Formula; Symmetry; Theory; Magnetic moment per atom [μB/atom]
Sc3BiAs; Pnma; r²SCAN; 0.00